{"compound": "atomic F adsorbed on Al-terminated Al₃Ta(110) precovered with 8.6 F per nm²", "system": "1.4 nm² cell", "method": "rev-vdW-DF2", "remark": "the surface itself rearranges", "d_min(F–Al), adsorbate F to surface Al [angstrom]": 1.67}